Calculated properties

Calculations on an O atom (bonded to 3 In; to 4 In without the defect; 3.43 Å from the defect) at interstitial H (charge -1; as a hydroxyl; nearest metals In at 2.5 Å, In at 2.5 Å, In at 2.7 Å, Zn at 2.8 Å and In at 2.9 Å) in indium zinc oxide (amorphous, 1 In per 1 Zn) with DFT (r2SCAN) (remark: not checked against measurements; a learned potential made the glass; it may ionize in a larger cell; metals trap two of the electrons, and in HSE06 such forms are almost never as stable as charge +1; without the cell's charged background, about 0.2 eV higher per unit of positive charge; with the core hole its sign may differ) yield an initial-state O 1s binding-energy shift (relative to its element's mean in the defect-free film) of -0.60 eV and an initial-state O 1s binding-energy shift (relative to the same atom without the defect) of -0.17 eV.

With PBEsol at r2SCAN's lattice, we obtain for Ta on Hf's site next to interstitial H in HfO2 (space group Pca21) (charge 0, C1 symmetry, local vibrational mode: the highest of 3, mainly a stretch of Ta-H) a harmonic wavenumber of 1726 cm-1.

With binary-encounter-Bethe (BEB) theory on G0W0 levels//ωB97X-D3(BJ), we obtain for gaseous YCp2(SH) (name: bis(cyclopentadienyl)(sulfanyl)yttrium) (remark: not checked against measurements) a peak total electron-impact ionization cross section of 33.3 Å² and an electron energy at the peak of the ionization cross section of 68 eV.

Calculations on Pca2₁ HfO$_2$ with an uncompensated oxygen-vacancy concentration of 3.12% of the O sublattice (biaxially strained (+2%) (001) film, Hf$_{32}$O$_{62}$ cell, single-domain reversal with the polar and non-polar spacer layers swapping roles) with DFT (PBEsol) (remark: not checked against measurements) yield a switching barrier of 32.1 meV per formula unit, an energy of the reversed state relative to the start, with the dopants left in place of 16.4 meV per formula unit and a spontaneous polarization (half the charge switched along c) of 48.4 μC/cm².

With LAK on r2SCAN geometries, we obtain for a Zn atom (bonded to 4 O; 2.71 Å from the defect) at interstitial H (charge -1; as H on metal; nearest metals Zn at 1.5 Å, Zn at 1.8 Å, Zn at 2.1 Å, Zn at 2.7 Å and Zn at 3.1 Å) in indium zinc oxide (amorphous, 1 In per 3 Zn) (remark: such values missed their lab check; a learned potential made the glass; usually not the lowest form at this charge) a quadrupole coupling C_Q of ⁶⁷Zn of -15.3 MHz.

With rev-vdW-DF2, we obtain for Ir(CH$_2$CHCH$_2$)$_3$* + O* → Ir(CH$_2$CHCH$_2$)$_2$(CH$_2$CHCH)* + OH* over Ir(111) at an O precoverage of 7.4 per nm² (supercell area of 1.61 nm²) (remark: this method missed its lab check on clean surfaces' barriers; the barrier may be far too high, as the path may not begin at the reactant's lowest pose; it binds differently on the clean surface; the clean surface's cell may differ in width) an energy of the transition state less that on the clean surface, both relative to the gas of 1.29 eV.

With PBEsol on rescaled r2SCAN geometries, we obtain for a free-standing 1.28 nm diameter [110] nanowire of HfN (space group Fm-3m) (36 atoms per repeat, as Hf18N18) (remark: another spin state competes) a density of states at the Fermi level of 0.404 states/(eV atom).

With HSE06 on r2SCAN+rVV10 geometries, we obtain for Pbcn-phase HfO$_2$ with Ca and W substituting 3.12% and 3.12% of the cations, respectively (fully relaxed, single Hf$_{30}$CaWO$_{64}$ SQS) (remark: not checked against measurements) a calculated band gap (counting any defect levels) of 4.47 eV.

Calculations on vacancy-mediated Li diffusion in MoN (space group Pnma) (Mo-site substitution plus Mo vacancy, b < c < a cell convention, element-rich limits at the elemental phases or spontaneous vacancy onset, ignoring other compounds) with PBEsol on r2SCAN geometries (remark: the same calculation in r2SCAN missed its lab check; the perfect host can distort, which makes this less sure; a structure wasn't relaxed in its final electronic state; diffusion in real samples may be far faster) yield an activation energy of diffusion with equilibrium vacancies (Mo-rich) of 3.94 eV and an activation energy of diffusion with equilibrium vacancies (N-rich) of 2.87 eV.

Calculations on an In atom (neighbours O at 2.05, 2.15, 2.33, 2.40 and 2.52 Å; H at 1.77 Å; nearest metal Zn at 3.18 Å; 1.77 Å from the defect) at an O vacancy holding one H (charge -1; as H on metal; the missing O was bonded to 2 In, 1 Ga and 1 Zn; nearest metals Zn at 2.0 Å, In at 2.2 Å, In at 2.3 Å, Ga at 2.5 Å and Ga at 3.3 Å) in amorphous oxide with a metal composition of In:Ga:Zn = 4:1:1 with DFT (r2SCAN) (remark: not checked against measurements; a learned potential made the glass; it may ionize in a larger cell; metals trap two of the electrons, and in HSE06 such forms are almost never as stable as charge +1; without the cell's charged background, about 0.2 eV higher per unit of positive charge; with the core hole its sign may differ) yield an initial-state In 1s binding-energy shift (relative to its element's mean in the defect-free film) of -0.08 eV and an initial-state In 1s binding-energy shift (relative to the same atom without the defect) of -0.21 eV.

Calculations on the complex formed by Al on the Y site and Al on the Y site in cubic Y$_2$O$_3$ (ground-state configuration in each charge state) with hybrid DFT (HSE06) (remark: the supercell may bias an open shell's anisotropy; unreliable, as a carrier is only weakly bound; not checked against measurements) yield a change in formation energy at a hydrostatic volume change of +1.5% (charge -1, Fermi level at the valence band top) of 253 meV, a change in formation energy at +2% biaxial strain in the (001) plane in the most favourable orientation (charge -1, Fermi level at the valence band top) of 221 meV and a change in formation energy at +1% strain under uniaxial stress along [110] in the most favourable orientation (charge -1, Fermi level at the valence band top) of 0 meV.

Calculations on an O atom (bonded to 1 In and 2 Ga at 1.83 to 2.17 Å) in indium gallium oxide (amorphous, 1 In per 2 Ga) (defect-free quenched configuration #7) with r2SCAN with semicore states (remark: such values missed their lab check; a learned potential made the glass; the sign means little, as η is near 1) yield a quadrupole coupling C_Q of ¹⁷O of 4.99 MHz.

Calculations on an O atom (bonded to 2 In and 2 Zn; 2.84 Å from the defect) at an O vacancy (charge 0; the missing O was bonded to 2 In and 2 Zn; nearest metals In at 1.2 Å, Zn at 2.0 Å, In at 2.5 Å, Zn at 2.7 Å and Zn at 3.6 Å) in indium zinc oxide (amorphous, 1 In per 5 Zn) with HSE06 on r2SCAN geometries (remark: such values missed their lab check; a learned potential made the glass) yield a quadrupole coupling C_Q of ¹⁷O of -3.43 MHz.

With PBE0-D3(BJ)//ωB97X-D3(BJ), we obtain for the gas-phase ion-pair formation e⁻ + SeMePh → SeMe⁻ + Ph⁺ + e⁻ (remark: not checked against measurements) a thermochemical threshold energy at 0 K of 9.73 eV.

Calculations on an In atom (with a share of the trapped electrons; neighbours O at 2.08, 2.13, 2.16 and 2.19 Å; nearest metal In at 2.90 Å; 4.51 Å from the defect) at interstitial H (charge -1; as a hydroxyl; nearest metals Ga at 2.4 Å, In at 2.5 Å, In at 2.8 Å, In at 3.0 Å and In at 3.6 Å) in amorphous oxide with a metal composition of In:Ga:Zn = 3:2:1 with HSE06 ΔSCF on r2SCAN geometries (remark: not checked against measurements; a learned potential made the glass; it may ionize in a larger cell; metals trap two of the electrons, and in HSE06 such forms are almost never as stable as charge +1; without the cell's charged background, about 0.2 eV higher per unit of positive charge) yield a core-level In 3d binding-energy shift (relative to its element's mean in the defect-free film) of -0.34 eV.

With transition-state theory on rev-vdW-DF2//r2SCAN+rVV10, we obtain for the etch step *ReO2 + *O → ReO3(g) (the Re is an adatom, and takes O from the terrace) on Re(0001) with 3.8 O/nm² on the terrace (1.05 nm² supercell) (remark: not checked against measurements; a higher saddle may lie on the way; the products lie above the transition state) a log10 of the rate constant of crossing the barrier in s⁻¹ (25 °C) of -3.7, a log10 of the rate constant of crossing the barrier in s⁻¹ (250 °C) of 3.6 and a log10 of the rate constant of crossing the barrier in s⁻¹ (600 °C) of 7.4.